Calculated properties

- ordered TiGe1.5Si0.5 (Pmma), dilute Pd impurity: r²SCAN (remark: it replaces Si; with a chemical potential of -0.27 eV for the replaced atom) enthalpy of dissolution of the solute from its elemental form -1.06 eV
- Ru3Si (P4/mmm), (100) surface, ending in 2 Ru over RuSi: r²SCAN WF 4.2 eV
- (110)-oriented CrSr2N3 surface (P-1), Sr termination above 2 N, from the bulk band edges: HSE (remark: The ionisation energy lies outside the usual range, so it may be wrong) E_vac − E_CBM -0.1 eV
- (100)-oriented AgCu4Ho surface (F-43m), a half-occupied layer of Ag termination above 2 Cu: r²SCAN E_surf 1.5 J/m2